Mg$_{15}$Y (P$\bar{6}$m2, no. 187), lead dopant on a magnesium site (Pb$_\text{Mg}$) (site 1 of 5), 1-in-45 replacement / PET-OMat-S (machine-learned potential) / substitution energy -0.31 eV
2H-WS$_2$ (P6$_3$/mmc, no. 194), tin dopant on a tungsten site (Sn$_\text{W}$), 1-in-8 replacement / r2SCAN+rVV10 / substitution energy 5.34 eV
trigonal LuH$_3$, zirconium dopant on a lutetium site (Zr$_\text{Lu}$), 1-in-6 replacement / PET-MAD-S 1.6 (machine-learned potential) / substitution energy 0.83 eV
In$_7$Te$_{10}$ (R32, no. 155), copper dopant on a tellurium site (Cu$_\text{Te}$) (site 4 of 5), 1-in-20 replacement / DFT (PBEsol) / substitution energy 2.36 eV
Zn3Al2Si3N8 (Pm), C substituting for N (site 6 of 8), 1 in 16 / HSE06 hybrid DFT (remark: doubtful: it includes the strain energy of another functional's geometry) / substitution energy 1.42 eV
CuNiIrS4 (Imma), Nb substituting for Ir, 1 in 4 / r2SCAN+SOC (remark: doubtful: it includes the strain energy of another functional's geometry) / substitution energy -1.79 eV
Ba$_5$Nb$_4$O$_{15}$ (P$\bar{3}$m1, no. 164), gallium dopant on a niobium site (Ga$_\text{Nb}$) (3-fold site), 1-in-4 replacement / r2SCAN+rVV10 (remark: doubtful: it includes the strain energy of another functional's geometry) / substitution energy 7.37 eV
Sr$_4$CaO$_5$ (I4/m, no. 87), copper dopant on a calcium site (Cu$_\text{Ca}$), 1-in-4 replacement / SevenNet-0 (machine-learned potential) / substitution energy 5.61 eV
alpha-SnS, beryllium dopant on a tin site (Be$_\text{Sn}$), 1-in-16 replacement / r2SCAN+rVV10 / substitution energy -0.37 eV
CuPS (Pnma, no. 62), selenium dopant on a phosphorus site (Se$_\text{P}$), 1-in-8 replacement / r2SCAN meta-GGA / substitution energy 1.24 eV
LiFeAs$_2$O$_7$ (C2, no. 5), bismuth dopant on an arsenic site (Bi$_\text{As}$), 1-in-6 replacement / AM05 (remark: doubtful: it includes the strain energy of another functional's geometry) / substitution energy 1.96 eV
Zn$_2$STe (R3m, no. 160), arsenic dopant on a sulfur site (As$_\text{S}$) (site 1 of 2), 1-in-8 replacement / MACE-MPA-0 (machine-learned potential) / substitution energy 1.27 eV
Sc$_3$ZnGa$_2$ (P$\bar{3}$m1, no. 164), tin dopant on a gallium site (Sn$_\text{Ga}$) (site 2 of 3), 1-in-12 replacement / r2SCAN meta-GGA / substitution energy 0.22 eV
L12 NbRu$_3$ (Pm$\bar{3}$m, no. 221), hafnium dopant on a niobium site (Hf$_\text{Nb}$), 1-in-8 replacement / r2SCAN+SOC (remark: doubtful: it includes the strain energy of another functional's geometry) / substitution energy -0.22 eV
UReB$_3$ (P6$_3$/mmc, no. 194), zirconium dopant on a uranium site (Zr$_\text{U}$), 1-in-12 replacement / rMS-RPBEl (remark: doubtful: it includes the strain energy of another functional's geometry) / substitution energy -0.31 eV
WMoSTe3 (P3m1), P substituting for S (next to 3 Mo), 1 in 6 / SevenNet-l3i5 (machine-learned potential) (remark: doubtful: it includes the strain energy of another functional's geometry) / substitution energy 0.40 eV